Calculated properties

* Ge in place of one Zr atom 1.1 Å below the Si-terminated ZrSi2(021) surface, axes c < a < b, Ge relaxes off the site: rev-vdW-DF2 (remark: this method missed its lab check on pure metals; metastable, as a structure with a displaced host atom lies lower; reference state: metastable, as a structure with a displaced host atom lies lower) solute segregation energy (zero at the corresponding site 4.6 Å deep, negative where this site is more stable) -1.20 eV
* the first intermediate in the aqueous oxidation of the In-P bond of In(OH)2(H2O)-PH2 (a cluster model of InP) by H2O2, 3 further explicit waters, etchant at 1 mol/L, multistep oxidation; at this point: with the bond whole and no new group other than water on the metal after the oxidant has split: ωB97M-V/SMD//B3LYP-D4 Wiberg bond index of the In–P bond to the leaving group 0.63, intrinsic atomic orbital (IAO) charge on the In center 1.43 e, IAO charge on the leaving P 0.80 e
* pre-reaction complex of the gas-phase protolysis BCl3 + N2H4 → BCl2NHNH2 + HCl, spin multiplicity 1: r2SCAN-D4//ωB97X-D3(BJ) (remark: not checked against measurements) enthalpy at 298 K with respect to the infinitely separated reactants -127.2 kJ mol⁻¹
* an isolated pair of neutral Ga and Tc atoms, lowest electronic state found, head-on collision, by centre-of-mass energy: scalar-relativistic MP2 (remark: not checked against measurements) turning-point distance for a collision energy of 1000 eV 0.614 Å, turning-point distance for a collision energy of 3000 eV 0.4403 Å